Calculated properties

diamond cubic Si (Fd-3m), Ge on Si's site next to Te on Si's site, charge +1, spin 1/2, about C3v symmetry, nucleus: Te with 3 Si at 2.63 to 2.64 Å and 1 Ge at 2.73 Å, part of the defect, 2.73 Å from the atom with the most spin by r2SCAN on HSE06 geometries (remark: probably depends on the cell's size; sensitive to the k-mesh; the isotropic part lacks core polarization; in a test radical the isotropic part was over 25% off the all-electron value) => isotropic ¹²⁵Te hyperfine coupling a -3324 MHz, anisotropic ¹²⁵Te hyperfine constant b (A∥ = a + 2b) 1.21 MHz